Simulation summary

According to DFT (PBEsol), the (110) surface of Fe5PtPdNi3 (P4mm) (3.7 Å film) has a magnetic moment of 1.8 μB per atom.